At the HSE level, Mg7SiN6 in No. 72 shows a theoretical minimum direct band gap of 2.97 eV.